First-principles data

Q: What does GGA-PBEsol give for Fe3Co4Ni5 (Pmm2) (+1% biaxial strain in the (001) plane)?
A: The atomic volume is 11 Å³/atom.

Task: estimate the TPSS result for Nb5Ag (Cmmm, no. 65).
Answer: average DOS within approximately ±0.2 eV of the Fermi level 0.953 states/eV per atom

Q: What does AM05 give for IrTi7 (Fm-3m, no. 225) (remark: doubtful: it includes the strain energy of another functional's geometry)?
A: The formation energy per atom is -0.1 eV per atom.

Task: estimate the MACE-MPA-0 (machine-learned potential) result for MoSn3S6Se2 (C2/m, no. 12) (remark: without LO-TO splitting).
Answer: maximum zone-center phonon frequency (no LO-TO splitting) 283 cm^-1

Task: estimate the r²SCAN result for WV4C5 (P3m1).
Answer: atomic volume 11 Å³/atom

Task: estimate the PBEsol+SOC result for Cd6Cu (R-3, no. 148) (lattice fixed to that of Ag6Cu).
Answer: average DOS within approximately ±0.2 eV of the Fermi level 0.321 states/eV per atom

Task: estimate the v2-sregTM result for Ti2NiZn5 (I4/mmm, no. 139) (biaxially strained by +1% in the (110) plane).
Answer: average DOS within approximately ±0.2 eV of the Fermi level 0.677 states/eV per atom

Q: What does GGA-PBEsol give for MnFe2MgN (P4/mmm, no. 123)?
A: The formation energy per atom is -0.2 eV per atom.

Task: estimate the AM05 result for BaSr2Hg4 (Immm, no. 71).
Answer: average DOS within approximately ±0.2 eV of the Fermi level 0.652 states/eV per atom

Q: What does r²SCAN give for Rb4Mg2SnSi (Amm2, no. 38) (lattice fixed to that of Cs4Mg2SnSi)?
A: The ⟨dNN⟩ is 3.324 Å and the Rb-site bond length averaged over the 15 nearest neighbours is 4.308 Å.

Task: estimate the HSE result for Ba2FePbN6 (P4/mmm, no. 123).
Answer: calculated E_gap 0.0 eV

Task: estimate the optB88-vdW result for HfZrRuCo (F-43m, no. 216).
Answer: atomic volume 17 Å³/atom

Task: estimate the r²SCAN result for γ-ZrH (biaxially strained by -0.8% in the (001) plane).
Answer: wavenumber of the lowest-lying optical phonon at the Brillouin zone centre (negative if imaginary) 151.0 cm^-1

Q: What does r²SCAN give for AuIn (Pnma, no. 62)?
A: The longest Au–X distance (X = first-shell neighbor) is 2.967 Å.

Task: estimate the MACE-MPA-0 (machine-learned potential) result for SnSi4CGe4 (I-4m2, no. 119) (remark: without LO-TO splitting).
Answer: maximum zone-center phonon frequency (no LO-TO splitting) 490 cm^-1

Q: What does GGA-PBEsol give for FeAl2B2 (P4/mbm, no. 127) (remark: without LO-TO splitting)?
A: The maximum zone-center phonon frequency (no LO-TO splitting) is 837 cm^-1.